Task: estimate the r2SCAN+rVV10 result for a single Na adatom on suspended graphene with a tetravacancy made by removing one C atom and its three neighbours, each of its 6 edge atoms terminated by one H (relaxed adsorption geometry).
Answer: d_min(Na–H) 2.51 Å